Simulation summary

formula & case & method & remark & result \\
\hline
Ga vacancy with added 3 H near the interface of amorphous Al$_2$O$_3$ on amorphous InGaZnO$_4$ & at a depth of 2.2 Å in amorphous InGaZnO$_4$ from interface 1 & TASK & one site in one model; a metastable level in HSE06; the glass itself may hold the carrier; includes a wider rearrangement of the stack; the same calculation in HSE06 missed its lab check & E(+2/+1) − E$_V$, with E$_V$ of amorphous InGaZnO$_4$ 0.58 eV \\
N_O + H near the interface of amorphous SiO$_2$ on amorphous InGaZnO$_4$ & at a depth of 6.3 Å in amorphous InGaZnO$_4$ from interface 2 & TASK & one site in one model; a metastable level in HSE06; the glass itself may hold the carrier; the passivant doesn't stay bonded at the defect; includes a wider rearrangement of the stack; an unsure charge correction; the same calculation in HSE06 missed its lab check & E(+5/+4) − E$_V$, with E$_V$ of amorphous InGaZnO$_4$ 0.97 eV; E(+4/+3) − E$_V$, with E$_V$ of amorphous InGaZnO$_4$ 0.92 eV \\
Sn_Ga + H near the interface of amorphous HfO$_2$ on amorphous InGaZnO$_4$ & at a depth of 1.2 Å in amorphous InGaZnO$_4$ from interface 1 & HISS & one site in one model; a metastable level in HSE06; the glass itself may hold the carrier; includes a wider rearrangement of the stack; the same calculation in HSE06 missed its lab check & E(+1/0) − E$_V$, with E$_V$ of amorphous InGaZnO$_4$ 2.56 eV \\